Computed values

Within HSE06-D3(BJ)//r²SCAN+rVV10, the ligand transfer F* + HCl → Cl* + HF, which hands Cl to a top Al atom (originally bonded to 2 O and 2 F) on fluorinated α-Al2O3 (0001) surface with an F coverage of 10.2 nm⁻² (surface unit cell of 1.37 nm²) (remark: r2SCAN+rVV10 missed its lab check on barriers; no saddle was found; the starting site has a lower form) is found to have an activation barrier (from the adsorbed state) of 0.47 eV and an overall barrier (largest rise from any state to a later one, desorption included) of 0.47 eV.
The etch step (*Si)2(*SiCl)SiCl + HCl(g) → (*Si)(*SiCl)SiCl2 + *SiH (HCl breaking the Si-Si back bond; biaxially strained by -2%) on Si(100)-(2×1):Cl with one Cl per dimer atom (1.14 nm² supercell) was studied in r²SCAN+rVV10 (remark: this method missed its lab check on barriers; a higher saddle may lie on the way; a lower path may exist), where its activation barrier (from the adsorbed state) equals 1.85 eV, its transition-state energy (relative to the separated reactants) equals 1.68 eV, its reverse barrier equals 1.41 eV and its overall barrier (largest rise from any state to a later one) equals 1.85 eV.
The etch step (*O)3SiCl + HF(g) → (*O)3SiF + HCl(g) (HF replacing Cl) on α-cristobalite SiO2(101) surface with a coverage of 4.9 Cl/nm² (1.63 nm² supercell) was studied in rev-vdW-DF2//r²SCAN+rVV10 (remark: r2SCAN+rVV10 missed its lab check on barriers), where its activation barrier (from the adsorbed state) equals 1.24 eV, its transition-state energy (relative to the separated reactants) equals 1.03 eV, its reverse barrier (from the adsorbed products) equals 1.69 eV and its overall barrier (largest rise from any state to a later one, desorption included) equals 1.24 eV.
The reaction PH3(g) + H* → PH2* + H2(g) (exchange with a surface group; the two bonds swap partners) at a surface Ge atom next to Ge on Si(001)-2x1:H (surface cell area 2.36 nm²) was studied in ωB97M-V//r²SCAN+rVV10 with a CCSD(T) cluster correction (remark: not checked against measurements), where its activation barrier (from the adsorbed state) equals 2.56 eV, its transition-state energy (relative to the separated reactants) equals 2.28 eV, its reverse barrier (from the adsorbed products) equals 2.61 eV and its overall barrier (largest rise from any state to a later one, desorption included) equals 2.56 eV.
The reaction C5H7O2* + H* → Hacac at a full inhibitor layer of acetylacetone (enol) (bound by Hacac + OH* → C5H7O2* + H2O; 3.3 per nm²) on amorphous HfO2 with 6.7 OH per nm² (1.19 nm² cell) was studied in optB88-vdW//r²SCAN+rVV10 (remark: r2SCAN+rVV10 missed its lab check on layers' densities and losses; one patch of a glass that a learned potential made), where its activation barrier equals 1.41 eV, its reaction energy (to the adsorbed products) equals 0.94 eV, its reaction energy (to the separated products) equals 2.61 eV and its desorption energy of the gaseous product equals 1.67 eV.
Within r²SCAN+rVV10, the etch step (*N)SiF3 + FNO(g) → *N(NO) + SiF4(g) (FNO breaking the last Si-N back bond; once the site has reacted with 2 HF) on non-crystalline Si3N4 with areal densities of 4.3 fluorine atoms/nm² and 4.3 NH groups/nm² (reaction site: Si, initial bonds to F: 1.57, 1.58 and 1.58 Å, to N: 1.67 Å, bond broken: 1.67 Å, cell area: 1.16 nm²) (remark: this method missed its lab check on barriers; a lower path may exist; its edge-sharing tetrahedra may be unusually reactive; one patch of a glass that a learned potential made; one site of one small amorphous model; the surface is metastable, as it has a lower form) is found to have an activation barrier (from the adsorbed state) of 0.42 eV, a transition-state energy (relative to the separated reactants) of -0.06 eV, a reverse barrier (from the adsorbed products) of 1.18 eV and an overall barrier (largest rise from any state to a later one, desorption included) of 0.45 eV.